Computed values

compound	space group	method	V/N [A^3/atom]
CuZrO3 (copper zirconate)	P2_1/c, monoclinic	r2SCAN meta-GGA	11.2